orthorhombic Al3PAsSb (space group No. 21), N(As), with 8.33% nitrogen by HSE06 -> theoretical largest eigenvalue gap in the neighborhood of the Fermi level 1.418 eV, theoretical E_LUMO − E_HOMO 1.418 eV